Computed values

With PBEsol on HSE06 geometries, we obtain for a C–vacancy defect pair (C_O–V_O) in o-HfO2 (Pca21) (charge +1, spin 1/2, on the O site with 4 Hf at a mean 2.18 Å and the O site with 4 Hf at a mean 2.18 Å, about C1 symmetry, nucleus: Hf with 6 O at 2.06 to 2.34 Å and 1 C at 2.44 Å, 2.44 Å from the atom with the most spin) (remark: this charge is never the stable one; the electron may be partly the host's own; the isotropic part lacks core polarization) an isotropic ¹⁷⁷Hf hyperfine coupling a of 24.2 MHz and an axial ¹⁷⁷Hf hyperfine coupling b (A∥ = a + 2b) of 6.90 MHz.